First-principles data

Ga2AlNP2 (Cm), neutral Ga interstitial, 36-atom supercell, elemental reference states / SG4 (remark: doubtful: it includes the strain energy of another functional's geometry) / defect formation energy 0.92 eV
HfFe4Pd (F-43m), neutral Fe vacancy defect, supercell of 24 atoms / DFT (PBEsol) / electronic DOS in a window of about ±0.4 eV centered on the Fermi energy 1.057 states/eV per atom / spin polarisation near the Fermi level -19.95 % / total spin magnetic moment of the cell 28.97 μB / max. atomic spin moment ms 2.158 μB
Cu2CdSiS4(1 0 0) surface (I-42m), 5.4 Å thin film / r2SCAN meta-GGA / conduction band minimum below the vacuum level 4.62 eV
3R-Lu2CCl2, 2D slab, 2 monolayers / r2SCAN+D3(BJ) / me* 0.33 m_e
CuMnRhSe4 (Imma), As dopant on a Se site (next to 1 Cu, 2 Mn and 1 Rh), site fraction 1/16 / PET-OMat-S (machine-learned potential) (remark: not the ground state) / energy of substitution 0.73 eV
Zr4TiNbN6 (P3m1), neutral antisite Zr on the Nb sublattice, supercell of 48 atoms / r2SCAN+SOC / electronic DOS in a window of about ±0.4 eV centered on the Fermi energy 0.349 states/eV per atom
LaY2Lu3O9 (Cm), neutral La interstitial, supercell of 30 atoms / DFT (PBEsol) / computed largest Eg near the Fermi energy 2.488 eV / computed electronic gap between occupied and empty levels 0.000 eV
LaIrSiP (P4/nmm), neutral P vacancy, 32-atom cell, from the pure elements / HSE06 hybrid DFT (remark: doubtful: it includes the strain energy of another functional's geometry) / defect formation energy 1.80 eV
Ta3V(1 1 0) surface (Fm-3m), 4.5 Å thin film / PBEsol+DMFT / computed electronic band gap 0.00 eV
NbPt2 (I4/mmm) / MACE-MPA-0 (machine-learned potential) / E_f -0.67 eV atom⁻¹
YB6 (Pm-3m), Pb dopant on an Y site, site fraction 1/8 / DFT-LDA / electronic DOS in a window of about ±0.4 eV centered on the Fermi energy 0.126 states/eV per atom
Na2HgBr4 (Cmmm), neutral Hg vacancy defect, supercell of 28 atoms / DD-RSH-CAM / computed largest Eg near the Fermi energy 2.792 eV / total spin magnetic moment of the cell 2 μB / max. atomic spin moment ms 0.245 μB
ordered Ta0.75Nb0.25W2 (P3m1), neutral W vacancy defect (site 2 of 8), 36-atom supercell, elemental reference states / GAM (remark: doubtful: it includes the strain energy of another functional's geometry) / defect formation energy 6.49 eV
YAg2In (Fm-3m) / DFT (PBEsol) / E_f -0.42 eV atom⁻¹
KBa3Nb4O12 (P4/mmm), neutral Nb vacancy defect, supercell of 40 atoms / HSEsol / electronic DOS in a window of about ±0.4 eV centered on the Fermi energy 0.091 states/eV per atom
Pt2Pd3Cu(1 0 1) surface (P4/mmm), 10.7 Å thin film / r2SCAN meta-GGA / average nearest-neighbor distance 2.617 Å / film thickness (nucleus to nucleus) 9.677 Å / minimum nearest-neighbour distance 2.548 Å